trigonal Pt3CuAl2 (space group #156) by WC → D(E) averaged from about 0.2 eV below to about 0.2 eV above E_F 0.485 states/eV per atom
trigonal BaPbBO3Br (space group #143), under biaxial strain of +1.2% in the (0001) plane by r2SCAN → static dielectric constant ε_0 8.8
hexagonal YPd2Al3 (space group #191), under biaxial strain of +3% in the (10-10) plane by HISS → calculated band gap 0.00 eV
orthorhombic CaYPtGa (space group #38) by LDA (remark: doubtful: it relaxed to a cell whose proportions differ from the given one's by over 8%) → D(E) averaged from about 0.2 eV below to about 0.2 eV above E_F 0.827 states/eV per atom, Fermi-surface average of v_F 3.223 10⁵ m/s